According to DFT-PBEsol, ZrSiC2 (space group P63mc) (-3% biaxial strain in the (10-10) plane) has a c lattice constant of 10.50 angstrom, a density ρ of 4.667 g/cc, a mean nearest-neighbor separation of 1.922 angstrom, a shortest Si nearest-neighbour distance of 1.831 angstrom, a d_max from Si to its first coordination shell of 2.038 angstrom and an ε⊥ (normal to the (10-10) plane) of 2.625 %.
At the rev-vdW-DF2 level, S5TaV (space group I4mm) (under 3 GPa pressure) shows a DOS within ~0.2 eV of EF of 0.545 states/eV per atom.
According to SevenNet-l3i5 (machine-learned potential), NaO2V (space group C2/m) has a mean atomic volume of 11.1 A^3/atom.
At the DFT-r2SCAN level, NbO4Ti (space group I-4m2) (+1.6% isotropic strain within the (001) plane) shows a DOS within ~0.2 eV of EF of 0.418 states/eV per atom, a spin polarisation in the vicinity of the Fermi level of 74.70 % and a highest spin magnetic moment among all atomic sites of 0.447 μ_B.
According to DFT (LDA), As2O5Si (space group Cmc2_1) has a formation energy per atom of -1.98 eV atom⁻¹.
According to DFT (LDA), Fe3Li3O8Pd (space group R-3m) has a magnetization M of 0.89 μB per atom.
According to DFT-PBE, ordered Mn2Ga0.5Al0.5C (space group P-6m2) (remark: doubtful: it includes the strain energy of another functional's geometry) has a formation energy per atom of -0.20 eV atom⁻¹.
As measured, unstrained AsMnNa (PbFCl type, P4/nmm) has an ordered moment of 4.01 μB (for Mn, extrapolated to 0 K). At the DFT (LDA) level, AsMnNa (space group P4/nmm) (+2.4% isotropic strain within the (110) plane) shows a highest spin magnetic moment among all atomic sites of 3.106 μ_B, a total energy per atom referenced to zero strain of 6.018 meV per atom and an average in-plane stress (σxx + σyy)/2 (tensile > 0) of 2.080 GPa.